DFT results

WC-type niobium(III) nitride (-1.5% biaxial strain in the (0001) plane) was studied in RPBE, where its density of states within about 0.2 eV of the Fermi level equals 0.100 states/eV per atom, its energy relative to the unstrained cell equals 11.45 meV/atom and its mean in-plane stress, positive in tension equals -11.28 GPa.
Within PBE, CsCl-type PdMg in Pm-3m is found to have a density of states within about 0.2 eV of the Fermi level of 0.430 states/eV per atom and a mean Fermi velocity of 6.462 10⁵ m/s.
Within PBE, RuCoNi2 in No. 9 (+2.4% uniaxial strain along [100], other dimensions held) is found to have a density of states within about 0.2 eV of the Fermi level of 1.456 states/eV per atom, a spin polarisation near the Fermi level of -33.70 %, a largest spin moment on one atom of 1.669 μB, an energy relative to the unstrained cell of 6.626 meV/atom and a uniaxial stress, positive in tension of 7.649 GPa.
Within SCAN, HfMoP2 in No. 44 (-0.8% uniaxial strain along [001]) is found to have a density of states within about 0.2 eV of the Fermi level of 0.161 states/eV per atom and a mean Fermi velocity of 3.172 10⁵ m/s.
CdGePBi in R3m was studied in PBEsol (remark: doubtful), where its density of states within about 0.2 eV of the Fermi level equals 0.314 states/eV per atom.
FeNi2Pt in No. 47 was studied in PBE, where its density of states within about 0.2 eV of the Fermi level equals 1.034 states/eV per atom, its mean Fermi velocity equals 2.750 10⁵ m/s, its spin polarisation near the Fermi level equals -56.10 % and its largest spin moment on one atom equals 2.868 μB.
Within r2SCAN, NiAs-type chromium(II) telluride (+2.25% shear strain between [11-20] and [0001]) is found to have a density of states within about 0.2 eV of the Fermi level of 0.354 states/eV per atom, a mean Fermi velocity of 4.165 10⁵ m/s, a spin polarisation near the Fermi level of 95.78 % and a largest spin moment on one atom of 3.841 μB. In the lab, unstrained CrTe (NiAs type, P63/mmc) shows an ordered moment of 2.45 μB (for Cr).
Within PBE+D3(BJ), WZrSe4 in No. 187 (remark: doubtful) is found to have a density of states within about 0.2 eV of the Fermi level of 0.208 states/eV per atom.